Simulation summary

| compound | space group | functional | remark | result |
|---|---|---|---|---|
| LaPdIrGe2 | I-4m2 | SevenNet-0 (machine-learned potential) | without LO-TO splitting | ω_max(Γ) 207 cm⁻¹ |
| K2HfCl4Br2 | I4/m | DD-RSH-CAM | - | calculated direct band gap 6.893 eV |
| Pd3Cd | Pm-3m | HISS | - | calculated bandgap energy 0.0 eV |
| WNi | P4/mmm | DFT (r2SCAN) | - | DOS near EF (about ±0.2 eV) 0.821 states/eV per atom; average Fermi velocity 4.270 10⁵ m/s |
| AgCuGa2Se4 | I-42m | evGW0@r2SCAN | - | calculated bandgap energy 0.6 eV |
| KF2 | R-3m | DFT (r2SCAN) | - | V/N 21 A^3/atom |
| ScNi2In | Immm | HISS | - | calculated bandgap energy 0.0 eV |
| ZrMoRu | I4mm | PET-OMat-S (machine-learned potential) | - | G_VRH 51.07 GPa; Young's modulus (Voigt–Reuss–Hill average) 139.9 GPa; elastic stiffness coefficient c11 226.2 GPa; elastic stiffness coefficient c12 180.3 GPa; elastic stiffness coefficient c13 145.9 GPa; elastic stiffness coefficient c33 223.9 GPa |